When Si on Al's site next to a vacancy of As in zinc-blende AlAs (F-43m) (in its lowest form at each charge) is calculated with r2SCAN meta-GGA (remark: not checked against measurements), the relaxation volume in charge state -1 with the Fermi level at the valence band maximum is -27.0 Å3, the relaxation volume for q = -1, E_F at the CBM is -23.8 Å3, the lower bound over defect orientations of the formation energy change per unit tensile biaxial strain in the (001) plane, charge -1, Fermi level at VBM is 128 meV/%, the biaxial strain coefficient of the defect formation energy ((001) plane, tensile positive), highest value over all orientations, charge state -1, Fermi energy at the valence-band edge is 146 meV/%, the strain derivative of the defect formation energy for uniaxial stress along [110] (tensile strain positive), charge state -1, E_F at the VBM, minimum over defect orientations is -11 meV/% and the maximum strain derivative of the defect formation energy over orientations, uniaxial tension along [110], charge state -1, Fermi level at the VBM is 137 meV/%.

When a Cl atom (bonded to Hf of the surface; accepting an H bond from O) of reacted AlCl3 (split into AlCl2 (on Hf and O) and Cl (on Hf)) on OH-terminated m-HfO2(001) (7.6 bridging OH nm⁻²) (coverage 0.95 per nm²) is calculated with r2SCAN+rVV10 (remark: other products may be lower), the Cl–Hf bond length to the surface is 2.53 Å, the H···A hydrogen-bond length (accepted from O) is 2.33 Å and the perpendicular height above the outermost heavy atom of the adsorbate-free substrate is 1.2 Å.